formula  case  method  remark  result
reaction HF + GaCl<sub>2</sub>(AsH<sub>2</sub>)(H<sub>2</sub>O) → AsH<sub>3</sub> + GaFCl<sub>2</sub>(H<sub>2</sub>O) in aqueous solution  undissociated species, c = 1 mol/L, pure H2O as implicit solvent only  ωB97M-V/C-PCM//B3LYP-D4  checked against only a few measurements  Gibbs free energy of reaction at 25 °C -29.4 kJ/mol
reaction HCl + Ga(OH)<sub>2</sub>(AsH<sub>2</sub>)(H<sub>2</sub>O) → AsH<sub>3</sub> + GaCl(OH)<sub>2</sub>(H<sub>2</sub>O) in aqueous solution  undissociated species, c = 1 mol/L, pure H2O as implicit solvent only  PBE0-D3(BJ)/SMD//B3LYP-D4  checked against only a few measurements  Gibbs free energy of reaction at 25 °C -62.6 kJ/mol
aqueous reaction that forms 2 mol of H<sub>3</sub>PO<sub>4</sub> from 1 mol each of H<sub>2</sub>O and P(O)(OH)<sub>2</sub>(OP(O)(OH)<sub>2</sub>)  undissociated species, c = 1 mol/L, pure H2O as implicit solvent only  ωB97M-V/SMD//B3LYP-D4  checked against only a few measurements  Gibbs free energy of reaction at 25 °C -27.7 kJ/mol; electronic energy of reaction -11.7 kJ/mol
reaction CH<sub>3</sub>C(O)OOH + [Si(OH)(BH<sub>3</sub>)(SiH<sub>3</sub>)<sub>2</sub>]⁻ → CH<sub>3</sub>COOH + [Si(OH)(BH<sub>3</sub>)(SiH<sub>3</sub>)(OSiH<sub>3</sub>)]⁻ in aqueous solution  undissociated species, c = 1 mol/L, pure H2O as implicit solvent only  PBE0-D3(BJ)/SMD//B3LYP-D4  checked against only a few measurements  Gibbs free energy of reaction at 25 °C -494.9 kJ/mol
the aqueous reaction HF + Sn(OH)2(CH3)(OSn(OH)2(CH3)) → SnF(OH)2(CH3) + Sn(OH)3(CH3)  undissociated molecules at 1 mol/L in pure water, no explicit solvent  ωB97M-V/C-PCM//B3LYP-D4  checked against only a few measurements  Gibbs free energy of reaction at 25 °C -39.1 kJ/mol
aqueous reaction CH6O6Si4 (SMILES C[Si]12O[SiH]3O[SiH](O[SiH](O3)O1)O2) + H2O → CH8O7Si4 (SMILES C[Si]1(O)O[SiH]2O[SiH](O)O[SiH](O2)O1)  undissociated species, c = 1 mol/L, pure H2O as implicit solvent only  LC-ωPBE-D3(BJ)/SMD//B3LYP-D4  checked against only a few measurements  Gibbs free energy of reaction at 25 °C -39.4 kJ/mol
aqueous reaction Si(OH)2(OSiH3)(CH=CH2) + HF → SiF(OH)2(CH=CH2) + SiH3(OH)  undissociated species, c = 1 mol/L, pure H2O as implicit solvent only  r²SCAN-D4/SMD//B3LYP-D4  checked against only a few measurements; the continuum hydrates HF too weakly  Gibbs free energy of reaction at 25 °C -34.4 kJ/mol
reaction HOCl + GeH<sub>2</sub>(GeH<sub>3</sub>)<sub>2</sub> → HCl + GeH(OH)(GeH<sub>3</sub>)<sub>2</sub> in aqueous solution  undissociated species, c = 1 mol/L, pure H2O as implicit solvent only  ωB97M-V/C-PCM//B3LYP-D4  checked against only a few measurements  Gibbs free energy of reaction at 25 °C -260.5 kJ/mol
conversion of HBr + Ge(OH)<sub>3</sub>(OGe(OH)<sub>3</sub>) to GeBr(OH)<sub>3</sub> + Ge(OH)<sub>4</sub> in water  undissociated species, c = 1 mol/L, pure H2O as implicit solvent only  r²SCAN-D4/SMD//B3LYP-D4  checked against only a few measurements  Gibbs free energy of reaction at 25 °C -39.9 kJ/mol
reaction SiF<sub>2</sub>(SiH<sub>3</sub>)<sub>2</sub> + H<sub>2</sub>O<sub>2</sub> → SiF<sub>2</sub>(OOH)(SiH<sub>3</sub>) + SiH<sub>4</sub> in aqueous solution  undissociated species, c = 1 mol/L, pure H2O as implicit solvent only  DLPNO-CCSD(T)/CBS//B3LYP-D4 plus ωB97M-V/SMD solvation  checked against only a few measurements  Gibbs free energy of reaction at 25 °C -97.6 kJ/mol
conversion of H<sub>2</sub>O + Ti(OH)<sub>3</sub>(OHf(OH)<sub>3</sub>) to Hf(OH)<sub>4</sub> + Ti(OH)<sub>4</sub> in water  undissociated species, c = 1 mol/L, pure H2O as implicit solvent only  PBE0-D3(BJ)/SMD//B3LYP-D4  checked against only a few measurements  Gibbs free energy of reaction at 25 °C 16.0 kJ/mol
conversion of H<sub>2</sub>O<sub>2</sub> + Sn(OH)<sub>3</sub>(OSi(OH)<sub>3</sub>) to Sn(OH)<sub>3</sub>(OOH) + Si(OH)<sub>4</sub> in water  undissociated species, c = 1 mol/L, pure H2O as implicit solvent only  PBE0-D3(BJ)/SMD//B3LYP-D4  checked against only a few measurements  Gibbs free energy of reaction at 25 °C 14.6 kJ/mol
the aqueous reaction H2O + Si(OH)3(SiH3) → Si(OH)4 + SiH4  undissociated molecules at 1 mol/L in pure water, no explicit solvent  DLPNO-CCSD(T)/CBS//B3LYP-D4 plus ωB97M-V/SMD solvation  checked against only a few measurements  Gibbs free energy of reaction at 25 °C -125.7 kJ/mol
reaction H<sub>2</sub>O + GeH<sub>2</sub>F(SiH<sub>3</sub>) → H<sub>2</sub> + GeHF(OH)(SiH<sub>3</sub>) in aqueous solution  undissociated species, c = 1 mol/L, pure H2O as implicit solvent only  ωB97M-V/SMD//B3LYP-D4  checked against only a few measurements  Gibbs free energy of reaction at 25 °C -20.1 kJ/mol; electronic energy of reaction -5.7 kJ/mol
aqueous reaction H2O + Y(OH)2(OY(OH)2(H2O))(H2O) → Y(OH)3(H2O) + Y(OH)3(H2O)  undissociated species, c = 1 mol/L, pure H2O as implicit solvent only  LC-ωPBE-D3(BJ)/SMD//B3LYP-D4  checked against only a few measurements  Gibbs free energy of reaction at 25 °C 46.8 kJ/mol
reaction of Si(NH<sub>2</sub>)<sub>3</sub>(N(CH<sub>3</sub>)<sub>2</sub>) with HF in water to form CH<sub>3</sub>(NHCH<sub>3</sub>) and SiF(NH<sub>2</sub>)<sub>3</sub>  undissociated species, c = 1 mol/L, pure H2O as implicit solvent only  ωB97M-V/C-PCM//B3LYP-D4  checked against only a few measurements  Gibbs free energy of reaction at 25 °C -104.2 kJ/mol
reaction NH<sub>2</sub>OH + Si(OH)<sub>3</sub>(SiH<sub>3</sub>) → Si(OH)<sub>3</sub>(ONH<sub>2</sub>) + SiH<sub>4</sub> in aqueous solution  undissociated species, c = 1 mol/L, pure H2O as implicit solvent only  LC-ωPBE-D3(BJ)/SMD//B3LYP-D4  checked against only a few measurements  Gibbs free energy of reaction at 25 °C -100.2 kJ/mol
conversion of HF + B(NH<sub>2</sub>)<sub>2</sub>(NHB(OH)<sub>2</sub>) to B(NH<sub>2</sub>)<sub>3</sub> + BF(OH)<sub>2</sub> in water  undissociated species, c = 1 mol/L, pure H2O as implicit solvent only  LC-ωPBE-D3(BJ)/SMD//B3LYP-D4  ωB97M-V favors borates' fluorination far too much, to judge by measurements; the continuum hydrates HF too weakly  Gibbs free energy of reaction at 25 °C -49.8 kJ/mol
the aqueous reaction HF + SiF2(GeH3)2 → SiF3(GeH3) + GeH4  undissociated molecules at 1 mol/L in pure water, no explicit solvent  DLPNO-CCSD(T)/CBS//B3LYP-D4 plus ωB97M-V/SMD solvation  checked against only a few measurements; the continuum hydrates HF too weakly  Gibbs free energy of reaction at 25 °C -137.9 kJ/mol
aqueous reaction CH3COOH + Zn(OH)(OZn(OH)(H2O)2)(H2O)2 → Zn(OH)(OC(O)(CH3))(H2O)2 + Zn(OH)2(H2O)2  undissociated species, c = 1 mol/L, pure H2O as implicit solvent only  ωB97M-V/C-PCM//B3LYP-D4  checked against only a few measurements  Gibbs free energy of reaction at 25 °C 30.9 kJ/mol
reaction SiF<sub>4</sub> + H<sub>3</sub>PO<sub>4</sub> → HF + SiF<sub>3</sub>(OP(O)(OH)<sub>2</sub>) in water  undissociated species, c = 1 mol/L, pure H2O as implicit solvent only  LC-ωPBE-D3(BJ)/SMD//B3LYP-D4  checked against only a few measurements; the continuum hydrates HF too weakly  Gibbs free energy of reaction at 25 °C 32.5 kJ/mol
reaction HF + Ge(OH)(GeH<sub>3</sub>)(SiH<sub>3</sub>)<sub>2</sub> → GeH<sub>4</sub> + GeF(OH)(SiH<sub>3</sub>)<sub>2</sub> in aqueous solution  undissociated species, c = 1 mol/L, pure H2O as implicit solvent only  DLPNO-CCSD(T)/CBS//B3LYP-D4 plus ωB97M-V/SMD solvation  checked against only a few measurements; the continuum hydrates HF too weakly  Gibbs free energy of reaction at 25 °C -28.7 kJ/mol
the aqueous reaction Si(NH2)4 + H2SO4 → NH3 + Si(NH2)3(OS(O)2(OH))  undissociated molecules at 1 mol/L in pure water, no explicit solvent  r²SCAN-D4/SMD//B3LYP-D4  checked against only a few measurements  Gibbs free energy of reaction at 25 °C -133.1 kJ/mol
the aqueous reaction H2O + GeH2(GeH3)2 → H2 + GeH(OH)(GeH3)2  undissociated molecules at 1 mol/L in pure water, no explicit solvent  DLPNO-CCSD(T)/CBS//B3LYP-D4 plus ωB97M-V/SMD solvation  checked against only a few measurements  Gibbs free energy of reaction at 25 °C 9.6 kJ/mol
aqueous-phase reaction of H<sub>2</sub>SO<sub>4</sub> with In(OH)<sub>2</sub>(AsH<sub>2</sub>)(H<sub>2</sub>O) to form S(O)<sub>2</sub>(OH)(OIn(OH)<sub>2</sub>(H<sub>2</sub>O)) and AsH<sub>3</sub>  undissociated species, c = 1 mol/L, pure H2O as implicit solvent only  LC-ωPBE-D3(BJ)/SMD//B3LYP-D4  checked against only a few measurements  Gibbs free energy of reaction at 25 °C -53.2 kJ/mol
the aqueous reaction Si(OH)3(OCH2CH3) + HF → CH3CH2OH + SiF(OH)3  undissociated molecules at 1 mol/L in pure water, no explicit solvent  ωB97M-V/SMD//B3LYP-D4  checked against only a few measurements; the continuum hydrates HF too weakly  Gibbs free energy of reaction at 25 °C -43.5 kJ/mol; electronic energy of reaction -38.3 kJ/mol
the aqueous reaction CH3C(O)OOH + SiH2(OH)(SnH3) → CH3COOH + SiH2(OH)(OSnH3)  undissociated molecules at 1 mol/L in pure water, no explicit solvent  PBE0-D3(BJ)/SMD//B3LYP-D4  checked against only a few measurements  Gibbs free energy of reaction at 25 °C -436.7 kJ/mol
conversion of HF + Si(OH)<sub>3</sub>(OSi(OSiH<sub>3</sub>)<sub>3</sub>) to SiF(OH)<sub>3</sub> + Si(OH)(OSiH<sub>3</sub>)<sub>3</sub> in water  undissociated species, c = 1 mol/L, pure H2O as implicit solvent only  ωB97M-V/C-PCM//B3LYP-D4  checked against only a few measurements  Gibbs free energy of reaction at 25 °C -28.4 kJ/mol
reaction NH<sub>3</sub> + SiH(OSiH<sub>3</sub>)<sub>3</sub> → Si(NH<sub>2</sub>)(OSiH<sub>3</sub>)<sub>3</sub> + H<sub>2</sub> in aqueous solution  undissociated species, c = 1 mol/L, pure H2O as implicit solvent only  PBE0-D3(BJ)/SMD//B3LYP-D4  checked against only a few measurements  Gibbs free energy of reaction at 25 °C -36.5 kJ/mol
the aqueous reaction HF + Si(OH)3(OIn(OH)2(H2O)) → Si(OH)4 + InF(OH)2(H2O)  undissociated molecules at 1 mol/L in pure water, no explicit solvent  ωB97M-V/C-PCM//B3LYP-D4  checked against only a few measurements  Gibbs free energy of reaction at 25 °C -22.4 kJ/mol
conversion of HF + Sn(OH)<sub>3</sub>(OSi(OH)<sub>3</sub>) to SiF(OH)<sub>3</sub> + Sn(OH)<sub>4</sub> in water  undissociated species, c = 1 mol/L, pure H2O as implicit solvent only  r²SCAN-D4/SMD//B3LYP-D4  checked against only a few measurements; the continuum hydrates HF too weakly  Gibbs free energy of reaction at 25 °C -43.3 kJ/mol
reaction H<sub>2</sub>O<sub>2</sub> + GeH<sub>2</sub>(SiH<sub>3</sub>)<sub>2</sub> → GeH<sub>2</sub>(OOH)(SiH<sub>3</sub>) + SiH<sub>4</sub> in aqueous solution  undissociated species, c = 1 mol/L, pure H2O as implicit solvent only  DLPNO-CCSD(T)/CBS//B3LYP-D4 plus ωB97M-V/SMD solvation  checked against only a few measurements  Gibbs free energy of reaction at 25 °C 7.7 kJ/mol